Computed values

formula  case  functional  remark  result
amorphous In-Ga oxide (In:Ga = 3:1)  In atom (bonded to 6 O at 2.12 to 2.29 Å), defect-free, quenched sample 6  HSE06 on r²SCAN geometries  such values missed their lab check, which had only other elements; a learned potential made the glass  ¹¹⁵In C_Q -175 MHz
amorphous ternary oxide containing indium and zinc in a mole ratio of 2 to 1  In atom (with a share of the trapped electrons; neighbours O at 2.20, 2.26, 2.30 and 2.53 Å; nearest metal Zn at 2.80 Å; 2.45 Å from the defect) at interstitial H (charge -1; as a hydroxyl; nearest metals In at 2.4 Å, In at 2.7 Å, In at 2.7 Å, In at 2.8 Å and Zn at 2.8 Å)  r²SCAN  such values missed their lab check, which had only other elements; a learned potential made the glass; the structure isn't a minimum in HSE06; it may ionize in a larger cell; metals trap two of the electrons, and in HSE06 such forms are almost never as stable as charge +1  ¹¹⁵In C_Q -322 MHz; quadrupolar asymmetry 0.58
amorphous In2O3  In atom (with a share of the trapped electrons; neighbours O at 2.15, 2.20, 2.22, 2.32 and 2.48 Å; nearest metal In at 2.82 Å; 3.98 Å from the defect) at interstitial H (charge -1; as a hydroxyl; nearest metals In at 2.5 Å, In at 2.6 Å, In at 2.7 Å, In at 2.8 Å and In at 2.9 Å)  LAK on r²SCAN geometries  such values missed their lab check, which had only other elements; a learned potential made the glass; it may ionize in a larger cell; metals trap two of the electrons, and in HSE06 such forms are almost never as stable as charge +1; includes a lasting rearrangement of the glass  ¹¹⁵In C_Q 301 MHz; quadrupolar asymmetry 0.82
amorphous ternary oxide containing indium and gallium in a mole ratio of 1 to 2  In atom (with a share of the trapped electrons; neighbours O at 2.12, 2.21, 2.23, 2.34 and 2.41 Å; nearest metal In at 2.78 Å; 2.61 Å from the defect) at interstitial H (charge -1; as a hydroxyl; nearest metals Ga at 2.4 Å, Ga at 2.6 Å, In at 2.6 Å, Ga at 2.7 Å and In at 3.0 Å)  r²SCAN  such values missed their lab check, which had only other elements; a learned potential made the glass; metals trap two of the electrons, and in HSE06 such forms are almost never as stable as charge +1  ¹¹⁵In C_Q 283 MHz; quadrupolar asymmetry 0.76
amorphous ternary oxide containing indium and zinc in a mole ratio of 5 to 1  In atom (bonded to 5 O and 1 H; to 5 O without the defect; 2.40 Å from the defect) at an O vacancy holding one H (charge +1; as H on metal; the missing O was bonded to 4 In; nearest metals In at 2.1 Å, In at 2.2 Å, In at 2.2 Å, In at 2.4 Å and In at 3.8 Å)  LAK on r²SCAN geometries  such values missed their lab check, which had only other elements; a learned potential made the glass; includes a lasting rearrangement of the glass  ¹¹⁵In C_Q 365 MHz
a-InGaZnO (In:Ga:Zn = 2:3:1)  In atom (bonded to 5 O; 3.96 Å from the defect) at an O vacancy (charge 0; the missing O was bonded to 1 In and 2 Ga; nearest metals Ga at 1.6 Å, Ga at 1.6 Å, In at 2.3 Å, Ga at 3.5 Å and Ga at 3.8 Å)  r²SCAN  such values missed their lab check, which had only other elements; a learned potential made the glass  ¹¹⁵In C_Q -306 MHz; quadrupolar asymmetry 0.52
a-InGaZnO (In:Ga:Zn = 1:1:2)  In atom (with a share of the trapped electrons; neighbours O at 2.15, 2.15, 2.22 and 2.31 Å; H at 2.37 Å; nearest metal Ga at 2.74 Å; 2.03 Å from the defect) at an O vacancy holding one H (charge -1; as H on metal; the missing O was bonded to 1 In, 1 Ga and 2 Zn; nearest metals In at 2.0 Å, Zn at 2.0 Å, Zn at 2.1 Å, Ga at 2.2 Å and Zn at 3.4 Å)  r²SCAN  such values missed their lab check, which had only other elements; a learned potential made the glass; metals trap two of the electrons, and in HSE06 such forms are almost never as stable as charge +1  ¹¹⁵In C_Q -223 MHz; quadrupolar asymmetry 0.20
a-InGaZnO (In:Ga:Zn = 2:1:1)  In atom (with a share of the trapped electrons; neighbours O at 2.16, 2.24, 2.26 and 2.27 Å; nearest metal In at 2.87 Å; 1.71 Å from the defect) at an O vacancy with one H 2.6 Å away (charge -1; as H on metal; the missing O was bonded to 3 In; the metals nearest to the vacant site are In at 1.7 Å, In at 1.8 Å, In at 2.3 Å, In at 3.1 Å and Ga at 3.4 Å)  HSE06 on r²SCAN geometries  such values missed their lab check, which had only other elements; a learned potential made the glass; it may ionize in a larger cell; metals trap two of the electrons, and in HSE06 such forms are almost never as stable as charge +1  ¹¹⁵In C_Q -276 MHz; quadrupolar asymmetry 0.21
a-InGaZnO (In:Ga:Zn = 2:1:3)  In atom (bonded to 5 O; to 6 O without the defect; 2.47 Å from the defect) at an O vacancy (charge +2; the missing O was bonded to 3 In and 1 Ga; nearest metals In at 2.2 Å, In at 2.3 Å, In at 2.5 Å, Ga at 2.6 Å and Ga at 3.1 Å)  r²SCAN  such values missed their lab check, which had only other elements; a learned potential made the glass  ¹¹⁵In C_Q 121 MHz; quadrupolar asymmetry 0.64
a-InGaZnO (In:Ga:Zn = 3:2:1)  In atom (bonded to 6 O; to 7 O without the defect; 3.73 Å from the defect) at an O vacancy holding one H (charge -1; as H on metal; the missing O was bonded to 1 In, 2 Ga and 1 Zn; nearest metals Ga at 1.8 Å, Ga at 2.2 Å, In at 2.5 Å, Ga at 3.0 Å and Zn at 3.2 Å)  LAK on r²SCAN geometries  such values missed their lab check, which had only other elements; a learned potential made the glass; it may ionize in a larger cell; metals trap two of the electrons, and in HSE06 such forms are almost never as stable as charge +1; includes a lasting rearrangement of the glass  ¹¹⁵In C_Q 164 MHz
a-InGaZnO (In:Ga:Zn = 5:1:6)  In atom (bonded to 6 O at 2.13 to 2.36 Å), defect-free, melt-quenched sample 7  HSE06 on r²SCAN geometries  such values missed their lab check, which had only other elements; a learned potential made the glass  ¹¹⁵In C_Q 232 MHz
amorphous In-Ga oxide (In:Ga = 1:1)  In atom (neighbours O at 2.00, 2.03, 2.06 and 2.09 Å; nearest metal Ga at 3.23 Å; 2.26 Å from the defect) at an O vacancy (charge +2; the missing O was bonded to 3 In and 1 Ga; nearest metals In at 2.3 Å, Ga at 2.4 Å, In at 2.6 Å, In at 2.8 Å and In at 3.8 Å)  LAK on r²SCAN geometries  such values missed their lab check, which had only other elements; a learned potential made the glass  ¹¹⁵In C_Q -236 MHz; quadrupolar asymmetry 0.87
a-InGaZnO (In:Ga:Zn = 1:3:2)  In atom (bonded to 5 O at 2.05 to 2.15 Å), defect-free, melt-quenched sample 8  r²SCAN  such values missed their lab check, which had only other elements; a learned potential made the glass  ¹¹⁵In C_Q 285 MHz; quadrupolar asymmetry 0.41
amorphous In-Ga-Zn oxide (In:Ga:Zn = 3:1:1)  In atom (bonded to 5 O; 2.39 Å from the defect) at interstitial H (charge +1; as a hydroxyl; nearest metals In at 2.4 Å, Zn at 2.6 Å, In at 2.6 Å, In at 2.9 Å and Ga at 3.0 Å)  HSE06 on r²SCAN geometries  such values missed their lab check, which had only other elements; a learned potential made the glass  ¹¹⁵In C_Q 235 MHz
amorphous In-Ga-Zn oxide (In:Ga:Zn = 3:1:2)  In atom (with a share of the trapped electrons; neighbours O at 2.12, 2.14, 2.30 and 2.37 Å; nearest metal In at 2.87 Å; 1.69 Å from the defect) at an O vacancy with one H 4.0 Å away (charge -1; as H on metal; the missing O was bonded to 2 In and 2 Zn; the metals nearest to the vacant site are In at 1.3 Å, In at 1.7 Å, In at 2.8 Å, Zn at 3.8 Å and Ga at 3.8 Å)  r²SCAN  such values missed their lab check, which had only other elements; a learned potential made the glass; metals trap two of the electrons, and in HSE06 such forms are almost never as stable as charge +1  ¹¹⁵In C_Q 373 MHz; quadrupolar asymmetry 0.47
amorphous In-Ga-Zn oxide (In:Ga:Zn = 2:1:2)  In atom (bonded to 5 O; 3.54 Å from the defect) at an O vacancy holding two H (charge 0; as two H on metals; the missing O was bonded to 1 In, 1 Ga and 1 Zn; nearest metals Ga at 1.7 Å, Zn at 2.1 Å, In at 2.2 Å, Zn at 3.4 Å and Ga at 3.5 Å)  r²SCAN  such values missed their lab check, which had only other elements; a learned potential made the glass  ¹¹⁵In C_Q -282 MHz; quadrupolar asymmetry 0.43